Calculated properties

- amorphous Zr20.9Ta6.6La5.6O66.8: r2SCAN with HSE06's shift (remark: a learned potential made the glass) calculated Tauc gap energy E_T 5.085 eV, n(633 nm) 2.124
- amorphous Al22.6Hf6.7Si5.2Zr2.6O62.9: r2SCAN with HSE06's shift (remark: a learned potential made the glass) calculated Tauc gap energy E_T 5.779 eV, n(633 nm) 1.792
- HfTiLaOx glass (Hf:Ti:La = 46:30:24): r2SCAN with HSE06's shift (remark: a learned potential made the glass) calculated Tauc gap energy E_T 4.376 eV, n(633 nm) 2.147
- amorphous Si63Y37 oxynitride with 32% N: r2SCAN with HSE06's shift (remark: a learned potential made the glass) calculated Tauc gap energy E_T 4.831 eV, n(633 nm) 1.868
- amorphous Y18.8Zr10.8La7.6Si2.8O46.2N13.8: r2SCAN with HSE06's shift (remark: a learned potential made the glass) calculated Tauc gap energy E_T 3.671 eV, n(633 nm) 2.192
- amorphous Pb11.6Zn6.8La4Te17.7O59.8: r2SCAN with HSE06's shift (remark: a learned potential made the glass) calculated Tauc gap energy E_T 3.387 eV, n(633 nm) 2.144
- amorphous Al53B26Na12Si9 oxide: r2SCAN with HSE06's shift (remark: a learned potential made the glass) calculated Tauc gap energy E_T 6.173 eV, n(633 nm) 1.568
- amorphous germanium-antimony-tellurium (31 at.% Ge, 34 at.% Sb and 35 at.% Te): r2SCAN with HSE06's shift (remark: a learned potential made the glass; this method failed a lab check: Tauc gap, between like materials) calculated Tauc gap energy E_T 0.397 eV
- amorphous Si19.3B12.6Mg5.2O62.8: r2SCAN with HSE06's shift (remark: a learned potential made the glass) calculated Tauc gap energy E_T 6.979 eV, n(633 nm) 1.507
- amorphous Ta19.2Nb6.7Ti3.2O71: r2SCAN with HSE06's shift (remark: a learned potential made the glass) calculated Tauc gap energy E_T 4.399 eV, n(633 nm) 2.162
- amorphous Si22.4Ge9.5Ca2O66: r2SCAN with HSE06's shift (remark: a learned potential made the glass) calculated Tauc gap energy E_T 5.870 eV, n(633 nm) 1.519
- amorphous Si62B38 oxynitride with 30% N: r2SCAN with HSE06's shift (remark: a learned potential made the glass) calculated Tauc gap energy E_T 5.693 eV, n(633 nm) 1.616
- amorphous Al29.8Mg12.8O57.4: r2SCAN with HSE06's shift (remark: a learned potential made the glass) calculated Tauc gap energy E_T 5.204 eV, n(633 nm) 1.665
- amorphous germanium-tellurium-selenium (31 at.% Ge, 36 at.% Te and 33 at.% Se): r2SCAN with HSE06's shift (remark: a learned potential made the glass; this method failed a lab check: Tauc gap, between like materials) calculated Tauc gap energy E_T 0.818 eV
- amorphous Zr31.9La1.7O66.4: r2SCAN with HSE06's shift (remark: a learned potential made the glass) calculated Tauc gap energy E_T 5.016 eV, n(633 nm) 2.202
- amorphous Al27.2Si8.6Sr3.1O61.1: r2SCAN with HSE06's shift (remark: a learned potential made the glass) calculated Tauc gap energy E_T 5.805 eV, n(633 nm) 1.623
- amorphous Ti20Ga13Ta2.1O64.9: r2SCAN with HSE06's shift (remark: a learned potential made the glass) calculated Tauc gap energy E_T 4.209 eV, n(633 nm) 2.211
- amorphous germanium-antimony-tellurium-selenium (30 at.% Ge, 16 at.% Sb, 48 at.% Te and 6 at.% Se): r2SCAN with HSE06's shift (remark: a learned potential made the glass; this method failed a lab check: Tauc gap, between like materials) calculated Tauc gap energy E_T 0.593 eV
- amorphous germanium-silicon-tellurium-selenium (6 at.% Ge, 15 at.% Si, 25 at.% Te and 54 at.% Se): r2SCAN with HSE06's shift (remark: a learned potential made the glass; this method failed a lab check: Tauc gap, between like materials) calculated Tauc gap energy E_T 1.263 eV
- amorphous Ta59Si31Sr10 oxide: r2SCAN with HSE06's shift (remark: a learned potential made the glass) calculated Tauc gap energy E_T 4.785 eV, n(633 nm) 1.866
- amorphous Zr23.3Si10O66.7: r2SCAN with HSE06's shift (remark: a learned potential made the glass) calculated Tauc gap energy E_T 5.315 eV, n(633 nm) 1.976
- amorphous indium-arsenic-selenium (15 at.% In, 45 at.% As and 40 at.% Se): r2SCAN with HSE06's shift (remark: a learned potential made the glass; this method failed a lab check: Tauc gap, between like materials) calculated Tauc gap energy E_T 1.126 eV
- amorphous As13P9Se78: r2SCAN with HSE06's shift (remark: a learned potential made the glass; this method failed a lab check: Tauc gap, between like materials) calculated Tauc gap energy E_T 1.501 eV
- amorphous Si67Ca19Al14 oxide: r2SCAN with HSE06's shift (remark: a learned potential made the glass) calculated Tauc gap energy E_T 6.668 eV, n(633 nm) 1.548